We ran r²SCAN+rVV10 on a surface C atom (bonded to 3 H, and to C of the adsorbate; 0.1 Å below the adsorbate-free surface's top heavy atom) beside reacted acetylacetone (enol) (turned into C6H11O2 (with CH3 from the slab, on Si)) on TMS-silylated amorphous SiO₂ with 2.1 O-SiMe3 and 2.1 OH per nm² (surface concentration Γ = 0.69 nm⁻²) (remark: one small patch, and a learned potential made the glass; the surface is metastable, as it has a lower form; other products may be lower) and found that its C–H bond length is 1.09 Å and its bond distance r(C–C) to the adsorbate is 1.52 Å. When a C atom (in a molecule with no bond to the surface; bonded to 3 H and C; one of 2 alike) of intact adsorbed SiMe3(NEt2) on hydroxylated α-Al2O3(0001), with 15.3 bridging OH per nm² (coverage 0.73 per nm²) is calculated with r²SCAN+rVV10, the C–H bond length is 1.09 Å, the bonded C–C distance is 1.53 Å and the height above the topmost non-hydrogen atom of the adsorbate-free surface is 4.2 Å.